Computed values

Q: What does optPBE-vdW give for ZrMoSe4 (P2/m) (remark: doubtful: it includes the strain energy of another functional's geometry)?
A: The ΔEf is -0.83 eV atom⁻¹.

Q: What does r2SCAN give for PbSn2ZnS4 (P4mm)?
A: The ΔEf is -0.46 eV atom⁻¹.

Task: estimate the PBEsol result for Ir3Ni2GeSi4 (Amm2).
Answer: ΔEf -0.36 eV atom⁻¹

Task: estimate the HSE06 result for CoFe2Se4 (C2/m) (remark: doubtful).
Answer: ΔEf -0.41 eV atom⁻¹

Q: What does r2SCAN+rVV10 give for NbSn2S6 (C2/m) (remark: doubtful: it includes the strain energy of another functional's geometry)?
A: The ΔEf is -0.75 eV atom⁻¹.

Task: estimate the HSE06 result for UNiGa5 (P4/mmm) (remark: not the ground state; doubtful).
Answer: ΔEf -0.50 eV atom⁻¹

Task: estimate the PET-OMat-S (machine-learned potential) result for YIrIn (C2/m) (remark: doubtful: it relaxed to a cell whose proportions differ from the given one's by over 8%).
Answer: ΔEf -0.60 eV atom⁻¹

Q: What does HSE06 give for LiLa2RuO6 (C2/m)?
A: The ΔEf is -2.59 eV atom⁻¹.

Q: What does LDA give for NbNi3Ge2 (P63/mmc) (remark: doubtful: it includes the strain energy of another functional's geometry)?
A: The ΔEf is -0.41 eV atom⁻¹.

Task: estimate the r2SCAN result for Ga2AlB2As5 (R3m) (R3m order with 30% unlike pairs).
Answer: ΔEf -0.15 eV atom⁻¹

Q: What does SOGGA give for CrSiO3 (Pmma) (remark: not the ground state; doubtful: it includes the strain energy of another functional's geometry)?
A: The ΔEf is -2.13 eV atom⁻¹.

Q: What does HSE06 give for ordered Zr2Al0.5In0.5 (Cm) (remark: doubtful: it includes the strain energy of another functional's geometry)?
A: The ΔEf is -0.36 eV atom⁻¹.

Task: estimate the PET-MAD-S 1.6 (machine-learned potential) result for Ba4SiF4 (C2/m).
Answer: ΔEf -2.76 eV atom⁻¹

Task: estimate the LDA result for Mn2AlGaN (P4/mmm) (remark: doubtful: it includes the strain energy of another functional's geometry).
Answer: ΔEf -0.21 eV atom⁻¹

Task: estimate the BEEF-vdW result for LaFeSe3 (Pnma) (FM state) (remark: doubtful: it includes the strain energy of another functional's geometry).
Answer: ΔEf -1.06 eV atom⁻¹

Task: estimate the SevenNet-0 (machine-learned potential) result for CaYSeS (R3m).
Answer: ΔEf -1.97 eV atom⁻¹

Task: estimate the N12 result for RbGeBi (P63mc).
Answer: ΔEf -0.08 eV atom⁻¹

Q: What does OFR2 give for Al2GaP2As (I4mm)?
A: The ΔEf is -0.22 eV atom⁻¹.

Task: estimate the PBEsol result for Sc4Ir2Tl (R-3m).
Answer: ΔEf -0.66 eV atom⁻¹

Task: estimate the PBEsol result for FePd4Si2 (R-3m).
Answer: ΔEf -0.44 eV atom⁻¹

Task: estimate the SOGGA result for VMoCu14 (Imm2) (remark: doubtful: it includes the strain energy of another functional's geometry).
Answer: ΔEf 0.19 eV atom⁻¹

Q: What does r2SCAN-L give for Hf2VB6 (P6/mmm)?
A: The ΔEf is -0.84 eV atom⁻¹.

Task: estimate the r2SCAN result for In4Si3GeO14 (R-3m).
Answer: ΔEf -2.30 eV atom⁻¹

Task: estimate the PET-OMat-S (machine-learned potential) result for Cu2ZnSiS3Te (P1).
Answer: ΔEf -0.42 eV atom⁻¹